Q: What does r2SCAN give for Nb4GeB [P4/mcc]?
A: The (ρλ)_max (worst transport axis) is 21.2 ×10⁻¹⁶ Ω m².

Task: estimate the r2SCAN result for Cr2CAs [P63/mmc].
Answer: (ρλ)_max (worst transport axis) 18.8 ×10⁻¹⁶ Ω m²

Task: estimate the r2SCAN result for CaY5N6 [C2/m].
Answer: (ρλ)_max (worst transport axis) 21.3 ×10⁻¹⁶ Ω m²

Q: What does r2SCAN give for CaY4Pd15 [P4/mmm]?
A: The (ρλ)_max (worst transport axis) is 20.4 ×10⁻¹⁶ Ω m².